Simulation summary

the reaction Mo(CH3)F5* + H* → MoF5* + CH4* on Mo(111) by RPBE//rev-vdW-DF2 (remark: a much lower path may exist; further bonds break past the saddle) → energy barrier measured from the isolated adsorbed reactants 1.09 eV
CCHCH(O)CHCC* + O* -> CCHCH(O)CCC* + OH* on Ru (10-11) by rev-vdW-DF2 (remark: this method missed its lab check; the barrier may be too low, as DFT didn't follow the whole path) → energy barrier measured from the isolated adsorbed reactants 1.76 eV